Simulation summary

DFT (r2SCAN) gives a free-standing wire, 0.57 nm across and running along [110], of OsAl (Pm-3m) (Al4Os4 per period, 8 atoms in total) (remark: partly reconstructed from the ideal cut) a mean change in bond length on relaxing from the ideal cut of 0.4 % and a largest distance between nuclei across the wire of 4.1 Å.
DD-PBE0 on HSE06 geometries predicts that a complex of the indium vacancy and nitrogen substituting for oxygen (V_In–N_O) in cubic diindium trioxide (charge 0, spin 1, on the In site with 6 O at a mean 2.19 Å, about C1 symmetry, nucleus: In with 5 O at 2.10 to 2.20 Å and 1 N at 2.54 Å, 2.54 Å from the atom with the most spin) has a quadrupole coupling eQVzz/h of ¹¹⁵In of 271 MHz and a net spin on the atom (in its Voronoi cell) of 0.028 electrons.
DD-RSH-CAM predicts that Sn on C's site in Si2CN4 (Aea2) (remark: the carriers may be the host's own; a charge may not be stable) has a transition level above valence band (+3/+2) of 0.77 eV, a transition level below conduction band (+3/+2) of 6.69 eV, a transition level above valence band (+2/+1) of 1.51 eV and a transition level below conduction band (+2/+1) of 5.94 eV.
hybrid DFT (HSE06) gives As on Si's site next to Mg on Si's site in 4H-SiC (P63mc) (in its lowest form at each charge) (remark: not checked against measurements) a transition level above valence band (0/-1) of 0.86 eV, a pressure coefficient of the transition level's height above the valence band (0/-1) of 1 meV/GPa and a pressure coefficient of the transition level's depth below the conduction band (0/-1) of 1 meV/GPa.
r²SCAN + transition-state theory with a kT/h prefactor predicts that an In dangling bond (backed by two As and two O) near the interface of Al2O3 on In-terminated InAs(001) (1.0 Å into the InAs from interface 1, the upper cation-terminated (001) face of InAs against Al2O3, total charge +1, reaction: In-H + H on an anion → bare In + H2) (remark: one path at one site in one model; may include a change elsewhere in the stack; not checked against measurements) has a log10 of the zero-point-corrected reverse rate per second (at 125 °C) of -4.0 and a log10 of the zero-point-corrected reverse rate per second (at 400 °C) of 3.1.
PBEsol on r²SCAN geometries gives the recoil ejection of H2O from the surface of SiO2 α-quartz (0001) with 9.7 Q2 silanols per nm², subsequently modified by adding 0.7 HF per nm² (H2O kicked as a whole along the outward surface normal, no covalent bonds to the surface, O 0.68 Å below the highest atom, 1.44 nm² cell, 0 K) (remark: not checked against measurements) a frozen-atom removal energy (to take neutral H2O far away with every atom frozen) of 0.78 eV.
PBE0-D3(BJ)/SMD//B3LYP-D4 gives Si–O bond scission in Si(OH)2F-OSi(OH)3, a molecular model of SiO2, via acidic hydrolysis with H3O⁺ in water (2 added explicit waters, c(etchant) = 1 mol/L, along the associative path) (remark: this method missed its lab check; in ωB97M-V/SMD it lies below a neighboring minimum, so is no barrier from that side; probably too high, as the hydronium must stay beside the bond) a Gibbs energy of the third transition state relative to the separated reactants (Si-O breaks and H transfer, 25 °C) of 77.7 kJ/mol.
hybrid DFT (HSE06) gives a complex of scandium substituting for hafnium and carbon substituting for oxygen (Sc_Hf–C_O) in monoclinic hafnium(IV) oxide (most stable geometry for each charge state) (remark: not checked against measurements) a lowest principal value of the elastic dipole (positive if it expands the crystal) (charge +3, Fermi level at the valence band top) of 1.6 eV, a middle principal value of the elastic dipole (positive if it expands the crystal) (charge +3, Fermi level at the valence band top) of 10.1 eV and a highest principal value of the elastic dipole (positive if it expands the crystal) (charge +3, Fermi level at the valence band top) of 11.2 eV.
harmonic transition-state theory on rev-vdW-DF2 predicts that SiH2Cl2(ads) → SiHCl2(ads) + H(ads) on NbSi2(10-12) (Si termination, F precoverage 16.3 nm⁻²) (in-plane cell area 1.53 nm²) (remark: this method missed its lab check on clean surfaces' barriers; the layer has a lower arrangement that the search missed; the surface itself rearranges; counts from the reactant's rearranged layer; may include a further rebuilding of the surface; no saddle, and the path may rise further) has a log10 of the reaction probability per collision from the gas (300 °C, if the layer doesn't block it) of -12.1.
HSE06 ΔSCF on r²SCAN geometries predicts that an In atom (neighbours O at 2.09, 2.16, 2.18, 2.18, 2.19 and 2.48 Å; nearest metal Ga at 3.12 Å) in a-InGaZnO (In:Ga:Zn = 2:3:1) (defect-free, melt-quenched sample 7) (remark: not checked against measurements; a learned potential made the glass) has a core-level In 3d binding-energy shift (relative to its element's mean in the defect-free film) of 0.10 eV.
rev-vdW-DF2 gives the surface reaction CH3N_ads → CH2N_ads + H_ads on Ti5Si3(0001), Si/Ti termination (remark: not checked against measurements; the program warned about an electronic state) a reaction energy (each species adsorbed separately) of -0.65 eV.
DFT (r2SCAN) predicts that H interstitial in amorphous In-Si-O (In:Si = 14:1) (charge +1, hydroxyl O bonded to In at 2.14, 2.15 and 2.21 Å, next O at 1.54 Å from H) (remark: a learned potential made the glass; this method's wavenumbers just missed their lab check) has a harmonic O-H stretch wavenumber of 2737 cm-1, a O-H bond length of 1.016 Å and a Bader charge of H of 0.63 e.